formula	space group	case	functional	remark	electron affinity [eV]	lab value
Ag2Cr2TiSe6	P-31m	(10-10) surface, 10.8 Å film	r²SCAN	-	5.07	-
monoclinic Al₄InAs₃Sb₂(100) surface	C2, monoclinic	18.8-Å-thick slab	r²SCAN	doubtful: this method may have relaxed the cell to another structure than the given one	4.53	-
monoclinic ZrS₃	P2₁/m, monoclinic	two-dimensional (2D) nanosheet, 1L	DFT-LDA	-	5.13	-
orthorhombic Bi₃LiO₄At₂(110) surface	Amm2, orthorhombic	7.9-Å-thick slab	HSE	-	2.97	-
Ga₆Te₄SeS	-	neutral Te vacancy (V_{Te}) (site 4 of 4) in a sheet, calculated in a cell of 60 atoms	GGA-PBEsol	doubtful	4.30	-
trigonal Zn₃CdSe₃Te(11-20) surface	P3m1, trigonal	10.3-Å-thick slab	HISS	-	3.52	-
rhombohedral ZnCdMg₂Te₄(11-20) surface	R3m, rhombohedral	11.2-Å-thick slab	mBEEF	-	3.53	-
cubic CaBa₂SeO₆(110) surface	Fm-3m, cubic	5.8-Å-thick slab	HSE	-	2.51	-
monoclinic In₆PSb₅(100) surface	C2, monoclinic	13.6-Å-thick slab	MS-PBEl	-	3.99	-
monoclinic InTlF₃(010) surface	C2/m, monoclinic	6.5-Å-thick slab	r²SCAN	-	3.31	-
trigonal SnAlBaH(11-20) surface	P3m1, trigonal	6.9-Å-thick slab	HISS	-	3.68	-
monoclinic Ti₂CrTe₄(110) surface	C2/m, monoclinic	3.6-Å-thick slab	HSE	doubtful	4.39	-
orthorhombic Hg₂MgSe₃(100) surface	Imm2, orthorhombic	4.3-Å-thick slab	DFT-LDA	-	4.13	-
orthorhombic Na₂KP(100) surface	Pmmn, orthorhombic	14.7-Å-thick slab	r2SCAN+rVV10	-	2.81	-
BeZn3Te4	I-42m	(100) surface, 14.9 Å film	HISS	-	4.25	-
monoclinic Mo₂SSeTe₂	Cm, monoclinic	two-dimensional (2D) nanosheet, layer count 3	DFT-LDA	doubtful	4.49	-
orthorhombic AlIn₂NP₂(100) surface	Imm2, orthorhombic	9.4-Å-thick slab	mTASK	-	3.48	-
hexagonal ZnCdMgSe₃(10-10) surface	P6₃mc, hexagonal	7.2-Å-thick slab	GAM	-	3.85	-
rhombohedral Cd₃Mg₂S₃Te₂(11-20) surface	R3m, rhombohedral	8.5-Å-thick slab	GGA-PBEsol	-	3.95	-
monoclinic Pb₆MgS₇(100) surface	C2/m, monoclinic	12.9-Å-thick slab	r²SCAN	-	3.07	-
rhombohedral Na₅HCl₄(11-20) surface	R-3m, rhombohedral	5.8-Å-thick slab	GGA-PBEsol	-	1.77	-
monoclinic Bi₂CaO₄(010) surface	C2/m, monoclinic	8.8-Å-thick slab	GGA-PBEsol	-	2.86	-
monoclinic RhInF₆	C2/m, monoclinic	two-dimensional (2D) nanosheet, layer count 3	rVV10	-	6.18	-
Mg2CdSe3	Cc	(010) surface, 19.0 Å film	TASK	-	2.80	-
tetragonal B₄CO₄(110) surface	I-4, tetragonal	8.1-Å-thick slab	MVS	-	2.43	-
CdHgS2	P-4m2	(100) surface, 6.2 Å film	HSE	-	4.13	-
monoclinic Y₂SrF₈(001) surface	C2, monoclinic	15.4-Å-thick slab	HSE12	-	0.96	-
Cd4SSe2Te	I-42m	(100) surface, 6.1 Å film	GGA-PBEsol	-	3.80	-
SnS	P212121	(001) surface, 13.9 Å film	r²SCAN	-	3.43	SnS (Pnma): electron affinity = 3.65 eV (single crystal, 300 K, XPS and IPES)
orthorhombic MgCaS₂(001) surface	Cmcm, orthorhombic	13.7-Å-thick slab	SG4	-	1.94	-
PtHf₃S₈	-	neutral Hf vacancy (V_{Hf}) (site 1 of 2) in a sheet, calculated in a cell of 36 atoms	HSE	-	4.68	-
CaFAt	-	Sb substituting for Ca in a sheet, 1 in 8	HSE	doubtful	4.07	-